Simulation summary

| formula | symmetry | theory | result |
|---|---|---|---|
| Gd2H2IBr3 | #156 | r2SCAN+rVV10 shifted to the HSE06 gap | refractive index at 589 nm (E ⊥ c) 2.17; refractive index along the c axis at 589 nm 2.10 |
| HfPd4Zn2Ga | #123 | r2SCAN meta-GGA | size of the Pd NMR quadrupolar coupling CQ 92.4 MHz; position of the highest-frequency peak in the palladium NQR spectrum 27.5 MHz; Vzz(Ga) 1.61 ×10²¹ V/m²; Ga quadrupolar asymmetry parameter ηQ 0.00; size of the Ga NMR quadrupolar coupling CQ 6.65 MHz; position of the highest-frequency peak in the gallium NQR spectrum 3.33 MHz |
| BaPd4In2 | #140 | r2SCAN meta-GGA | occupation n_5p per Ba atom 5.9; EF-referenced center of mass of the occupied Ba 5p partial DOS -13.72 eV; occupation n_4d per Pd atom 9.4; EF-referenced center of mass of the occupied Pd 4d partial DOS -2.83 eV; occupation n_5s per In atom 1.3; EF-referenced center of mass of the occupied In 5s partial DOS -5.91 eV |
| LaIr4Sn6 | I-42m | r2SCAN meta-GGA | free-carrier plasma energy without interband screening 2.80 eV; minimum unscreened ħω_p over polarizations 1.33 eV; energy of the lowest plasmon mode 14.96 eV; solar absorptance of an opaque sample 55 %; fraction of daylight transmitted by a 10-nm-thick film 22 %; hyperbolic bandwidth 0.28 eV |
| C3H7CdCl2NO2 | #33 | r2SCAN+rVV10 | electron effective mass 0.87 m₀ |
| Cs4SBrF | P21/m | r2SCAN+rVV10 | energy spacing of the two uppermost valence bands 0.00 eV |
| C7H6Cu2I2N2 | P21/c | r2SCAN+rVV10 | effective mass of holes in the b direction 0.48 m₀ |
| LaMg2Cu9 | P63/mmc | r2SCAN meta-GGA | Vzz(La) 5.58 ×10²¹ V/m²; La quadrupolar asymmetry parameter ηQ 0.00; size of the La NMR quadrupolar coupling CQ 27.8 MHz; position of the highest-frequency peak in the lanthanum NQR spectrum 5.95 MHz; Vzz(Mg) -0.02 ×10²¹ V/m² |
| Sc2Ni | Fd-3m | r2SCAN meta-GGA | mean Bader effective charge QB of Sc 1.21 e; mean Bader effective charge QB of Ni -2.04 e |
| Rb3K3CoF8 | #166 | HSE06 hybrid DFT | theoretical Eg (direct) 4.35 eV |
| C20H10N4O4 | #64 | r2SCAN+rVV10 | occupation n_2p per C atom 2.5; centre of gravity of the occupied C 2p states with respect to the top of the valence band -5.38 eV; occupation n_1s per H atom 0.7; centre of gravity of the occupied H 1s states with respect to the top of the valence band -5.88 eV; occupation n_2p per O atom 4.6; centre of gravity of the occupied O 2p states with respect to the top of the valence band -4.04 eV |
| ScZrBi | #139 | r2SCAN meta-GGA | nearest-neighbour Zr–Zr distance 3.00 Å; nearest-neighbour bond length d(Sc–Bi) 3.01 Å |